DFT results

* Ta2NbGe2(100) slab (space group #127), film thickness 10.2 Å: WC (remark: doubtful: it includes the strain energy of another functional's geometry) γ_surf 2.20 J m⁻²
* TaMoO4(110) slab (space group #109), film thickness 9.7 Å: DFT (PBEsol) γ_surf 1.34 J m⁻²
* CuAu2Te4(110) slab (space group #12), film thickness 7.9 Å: r2SCAN meta-GGA (remark: doubtful: it includes the strain energy of another functional's geometry) γ_surf 0.16 J m⁻²
* ZrAg2In(110) slab (space group #225), film thickness 7.1 Å: rev-vdW-DF2 (remark: doubtful: it includes the strain energy of another functional's geometry) γ_surf 1.35 J m⁻²
* V2W(10-10) slab (space group #164), film thickness 7.3 Å: SevenNet-l3i5 (machine-learned potential) γ_surf 3.11 J m⁻²
* NiBi2(110) slab (space group #205), film thickness 9.2 Å: vdW-DF3-opt1 (remark: doubtful: it includes the strain energy of another functional's geometry) γ_surf 0.69 J m⁻²
* ZrCoSi (space group P21/m), (010) surface, 3.8 Å film: r2SCAN meta-GGA γ_surf 2.36 J m⁻²
* Zr6GaBi2(10-10) slab (space group #189), film thickness 19.9 Å: PET-OMat-S (machine-learned potential) γ_surf 1.18 J m⁻²
* LaRhSi2(001) slab (space group #63), film thickness 6.3 Å: SOGGA (remark: doubtful: it includes the strain energy of another functional's geometry) γ_surf 1.54 J m⁻²
* NiCu3(001) slab (space group #59), film thickness 4.3 Å: r2SCAN meta-GGA γ_surf 1.73 J m⁻²
* Au2AgInSb(11-20) slab (space group #156), film thickness 4.3 Å: DFT (PBEsol) γ_surf 0.64 J m⁻²
* PtNi2Cu5(100) slab (space group #139), film thickness 9.0 Å: MACE-MPA-0 (machine-learned potential) γ_surf 1.69 J m⁻²
* orthorhombic lanthanum yttrium oxide(001) slab, film thickness 8.8 Å: SevenNet-0+D3(BJ) (machine-learned potential) γ_surf 1.31 J m⁻²
* Ti4Ru5Al(101) slab (space group #123), film thickness 11.9 Å: r2SCAN meta-GGA γ_surf 3.11 J m⁻²
* RaGaAs(11-20) slab (space group #156), film thickness 13.1 Å: DFT (PBEsol) γ_surf 0.45 J m⁻²
* NiAs-type ScTe (space group P63/mmc), (11-20) surface, 6.1 Å film: r2SCAN meta-GGA γ_surf 0.79 J m⁻²
* AuCu2NiSn2(100) slab (space group #12), film thickness 19.5 Å: WC (remark: doubtful: it includes the strain energy of another functional's geometry) γ_surf 1.05 J m⁻²
* Rb2VCl3F(100) slab (space group #71), film thickness 8.4 Å: r2SCAN+D3(BJ)-ATM (remark: not the ground state) γ_surf 0.41 J m⁻²
* MgGa2GeN4(100) slab (space group #121), film thickness 11.4 Å: PBEsol+D3 (remark: doubtful: it includes the strain energy of another functional's geometry) γ_surf 3.49 J m⁻²
* CaPd2Sn(10-10) slab (space group #194), film thickness 7.9 Å: DFT (PBEsol) γ_surf 1.25 J m⁻²
* Cs2PbSbH(010) slab (space group #11), film thickness 7.0 Å: PBEsol+D3(BJ) (remark: doubtful: it includes the strain energy of another functional's geometry) γ_surf 0.44 J m⁻²
* BaTeSe2(001) slab (space group #15), film thickness 7.2 Å: r2SCAN meta-GGA γ_surf 0.23 J m⁻²
* AcZnPO(100) slab (space group #129), film thickness 18.3 Å: HSE06 hybrid DFT γ_surf 0.88 J m⁻²
* Au6Ag2In(001) slab (space group #12), film thickness 8.2 Å: HSE06 hybrid DFT (remark: doubtful: it includes the strain energy of another functional's geometry) γ_surf 1.07 J m⁻²
* PdAg(11-20) slab (space group #187), film thickness 4.2 Å: PET-MAD-S 1.6 (machine-learned potential) γ_surf 1.44 J m⁻²
* Ag3Cd2BiO6(010) slab (space group #12), film thickness 5.1 Å: MACE-MPA-0 (machine-learned potential) γ_surf 0.52 J m⁻²
* Fe5Co3Pt2(110) slab (space group #123), film thickness 7.7 Å: HISS (remark: doubtful: it includes the strain energy of another functional's geometry) γ_surf 2.24 J m⁻²
* Se (selenium) (space group #221), (111) facet, film thickness 9.7 Å: r2SCAN meta-GGA γ_surf 0.14 J m⁻² [experimental value: Se (P3121): mean surface energy 0.291 J/m² (sessile drop)]
* Ta2WB2 (space group P4/mbm), (100) surface, 12.1 Å film: HSE06 hybrid DFT (remark: doubtful: it includes the strain energy of another functional's geometry) γ_surf 4.13 J m⁻²
* Ba3Pd2Ge4 (space group C2/m), (110) surface, 15.9 Å film: MACE-MPA-0 (machine-learned potential) γ_surf 0.62 J m⁻²
* PbSnPo2(11-20) slab (space group #166), film thickness 9.2 Å: DFT (PBEsol) γ_surf 0.29 J m⁻²
* IrCo2NiGa4(10-10) slab (space group #166), film thickness 4.7 Å: r2SCAN+rVV10 (remark: doubtful: it includes the strain energy of another functional's geometry) γ_surf 1.84 J m⁻²